DFT results

Task: estimate the DFT (PBE) result for an α-AlH3(11-20) slab (4.4 Å film).
Answer: IP 6.43 eV

Task: estimate the PET-MAD-S 1.6 (machine-learned potential) result for monoclinic Si5C3Ge2 in Cm.
Answer: formation energy per atom 0.17 eV atom⁻¹

Q: What does LAK give for O3-NaTiO2 (remark: doubtful)?
A: The spin polarization ratio near the Fermi energy is 81.99 % and the largest local magnetic moment (spin contribution) is 0.868 μ_B.

Task: estimate the DFT (PBEsol) result for α-Na2IrO3.
Answer: density of states N(E) averaged over approximately E_F ± 0.4 eV 0.484 states/eV per atom, spin polarization ratio near the Fermi energy -38.61 % and largest local magnetic moment (spin contribution) 0.598 μ_B
Measurements on it find an ordered moment of 0.22 μB (for Ir, zigzag order, neutron diffraction).

Q: What does EAM (force field) give for a cubic W3Ag(111) slab in Pm-3m (4.6 Å film)?
A: The E_surf is 1.77 J/m^2.

Q: What does r2SCAN+D3(BJ) give for a rhombohedral ordered In0.4Ga0.6As(11-20) slab in R3m (6.2 Å film)?
A: The IP is 5.18 eV.

Q: What does DFT (PBE) give for a M'-LuTaO4(010) slab (16.2 Å film)?
A: The IP is 7.51 eV.

Task: estimate the DFT-LDA result for Cd_Ga in rhombohedral InGaZnO4 in R3m (1 in 4) (remark: doubtful: it includes the strain energy of another functional's geometry).
Answer: substitution energy 4.02 eV

Q: What does DFT (PBE) give for orthorhombic CoPd2Ni in Pmm2?
A: The density of states N(E) averaged over approximately E_F ± 0.4 eV is 1.202 states/eV per atom, the spin polarization ratio near the Fermi energy is -64.07 % and the largest local magnetic moment (spin contribution) is 1.933 μ_B.

Task: estimate the MACE-MPA-0+D3(BJ) (machine-learned potential) result for rhombohedral ordered Ge0.5Si0.5CrTe3 in R3 (remark: without LO-TO splitting).
Answer: ω_max(Γ) 400 cm^-1

Task: estimate the DFT (PBE) result for a rhombohedral ordered In0.5Al0.5Bi(11-20) slab in R-3m (8.5 Å film).
Answer: calculated band-gap energy 0.00 eV

Q: What does DFT (PBEsol) give for ScAlO3 in R3c?
A: The a-axis length is 5.067 angstrom, the c-axis lattice parameter is 13.17 angstrom, the mass density is 4.082 g/cm³, the mean NN distance is 1.913 angstrom and the average distance between Sc and its 6 nearest neighbours is 2.121 angstrom.
Measurements on ScAlO3 (perovskite, Pnma) find a density of 4.28 g/cm³.

Task: estimate the LAK result for Bi substituting for Nb (site 2 of 2) in TaNb3N4 in Imm2 (16.7% Bi) (remark: doubtful: the average over energy may be far from the value at the Fermi level itself, and can even change the other way).
Answer: density of states N(E) averaged over approximately E_F ± 0.4 eV 0.201 states/eV per atom

Task: estimate the DFT-LDA result for a tetragonal ordered Sc0.6In0.2Al0.2N(110) slab in I4mm (6.7 Å film).
Answer: conduction band minimum below the vacuum level 3.26 eV

Q: What does DFT (PBEsol) give for a monoclinic Mg2ZnSi2(001) slab in P2/c (6.7 Å film)?
A: The vacuum work function is 3.78 eV.

Q: What does DFT (PBE) give for an orthorhombic Ga2BAs3(100) slab in Imm2 (7.6 Å film)?
A: The conduction band minimum below the vacuum level is 4.34 eV.